DFT results

At the HSE06 level, a regular Si atom (as a self-trapping site) near the interface of HfO2/SiO2 on Si(001) (within the amorphous HfO₂ layer, at a distance of 0.2 Å from its first boundary with SiO₂ (interface 2), site with 4 nearest-neighbor O) (remark: one site in one model; shallow levels aren't counted) shows a stable charge across the gap of Si of 0.00 e.
According to HISS, an N dangling bond (backed by two Si) with S in place of the N near the interface of nitrided SiO2 on Si(110) (at a depth of 0.2 Å in the Si from interface 2) (remark: one site in one model; shallow levels aren't counted) has a stable charge across the gap of Si of 0.00 e.
According to HSE06, near-interface Si dangling bond (Si_3 back-bonds) with added OH, Si₂N₂O on Si(001) (at a depth of 1.0 Å in the Si from interface 2) (remark: one site in one model; shallow levels aren't counted; a lower structure may be missing; its depth differs with its charge) has a stable charge across the gap of Si of 0.00 e.